Computed values

crystal & system & functional & remark & result \\
\hline
the aqueous conversion of [Zn(HO2)(H2O)5]⁺ (octahedral, singlet, ligand bound by 1 O, protonated at O) to [Zn(HO2)(H2O)4]⁺ (trigonal bipyramidal, singlet, ligand bound by 1 O, protonated at O) & balanced by liquid water; ligand, in any protonation state: peroxide & ωB97M-V/SMD//B3LYP-D4 with no outer waters & not checked against measurements & standard ΔG at 25 °C 0.5 kJ/mol \\
(2×1)-reconstructed Si(100) surface with each dimer capped by one NH2 and one H and all NH2 on the same side of the row & band of the antisymmetric N-H stretch of NH2 bonded to Hf and Si (one mode per cell) at the reacting site after the step N-H* + HfCl4 → N-HfCl3* + HCl, cell covering 1.2 square nanometres & r²SCAN+rVV10 & the product may have lower forms & mean length of the bonds involved in the stretch 1.020 Å; bond-projected interatomic force constant in Cartesian coordinates 39.3 eV/Å² \\